Computed values

According to DFT-r2SCAN, Cs2UO2Br4 (C2/m) has a calculated E$_{g}$ of 2.03 eV. At the DFT-HSE06 level, triclinic GaSe$_{2}$ (P1, no. 1) (uniaxial strain ε = +1.6% along [100]) shows a calculated E$_{g}$ of 1.54 eV.